Simulation summary

PtYb2 (space group Pnma) | r2SCAN | λ_dip (reflectance) 740 nm | dip reflectance 54 %